Simulation summary

| compound | symmetry | system | functional | result |
|---|---|---|---|---|
| cubic GeBr4 | P-43m, no. 215 | carriers: electrons | PBEsol, with the gap widened to HSE06's | high-frequency dielectric constant with the band gap corrected to the HSE06 value 2.9; static dielectric constant with the band gap corrected to the HSE06 value 3.4 |
| tetragonal HgBeTe2 | I-42d, no. 122 | carriers: holes | PBEsol, with HSE06's band energies | full-matrix-element hole mobility along the axis where it is largest 160 cm2/V·s; μ_p in the basal plane of a uniaxial (tetragonal, trigonal or hexagonal) crystal 160 cm2/V·s; hole mobility μ_h along the tetragonal, trigonal or hexagonal c axis 160 cm2/V·s; weighted mobility of holes 63 cm2/V·s; hole momentum relaxation time 40 fs; absolute value of the Seebeck coefficient S at p = 10¹⁸ cm⁻³ (p-type, same model) 420 uV/K |